DFT results

Crystal  System  Method  Remark  Shortest bond from adsorbate S to surface Zr [Å]  Shortest hydrogen bond (S-H···O, from the adsorbate's H to the acceptor) [Å]  Largest change in S-H bond length on adsorption [Å]
H2S adsorbed on the hydroxylated monoclinic ZrO2 (-111) surface (4.5 bridging OH/nm²)  coverage 0.75 per nm², intact  r2SCAN+rVV10  at best metastable, as a reacted form is lower in r2SCAN+rVV10  2.92  1.97  0.021